Simulation summary

C (carbon) (Fd-3m), O at a substitutional site, charge -1, spin 1/2, about Cs symmetry, nucleus: C with 4 C at 1.53 to 1.55 Å, 2.32 Å from the atom with the most spin, mean of 2 alike; HSE06; ¹³C Fermi contact term a 40.1 MHz; dipolar part of the ¹³C hyperfine interaction, (A∥ − A_iso)/2 3.64 MHz; spin density integrated over the atom's Voronoi cell 0.032 electrons; l = 0 projected spin population in the atom's PAW sphere 0.006 electrons; l = 1 component of the spin population in the atom's PAW sphere 0.017 electrons
MgO (magnesium oxide) (Fm-3m), S substituting for O, charge 0, atom: O with 6 Mg at 1.97 to 2.13 Å, 4.2 Å from the defect; PBEsol ΔSCF on r²SCAN geometries (remark: such values missed their lab check); ΔEB(O 1s) relative to the perfect crystal 0.16 eV